Simulation summary

Q: What does DFT-PBEsol give for FrCrS2 (space group R-3m) (parallel spin configuration)?
A: The unit-cell parameter a is 3.708 Å, the c-axis lattice parameter is 22.87 Å, the density is 6.202 g/cm^3 and the avg. NN distance r_NN is 2.682 Å.

Task: estimate the r2SCAN+rVV10 result for Mn2FePtPd2 (space group P4mm) (remark: not the ground state).
Answer: N(E) within ~0.2 eV of E_F 0.483 states/eV per atom, DOS spin polarization near E_F -52.20 % and maximum site-projected spin moment 4.106 Bohr magnetons

Task: estimate the r2SCAN+D3(BJ) result for AlSF (space group P21/m).
Answer: density 2.311 g/cm^3, avg. NN distance r_NN 1.859 Å, unit-cell parameter a 4.933 Å, b-axis lattice constant 3.609 Å, c-axis lattice parameter 6.405 Å and conventional unit cell angle β 100.5 degrees

Q: What does DFT-HSE06 give for Ga4InAs2Sb3 (space group Imm2)?
A: The calculated smallest valence-to-conduction band gap at the same k-point is 0.478 eV.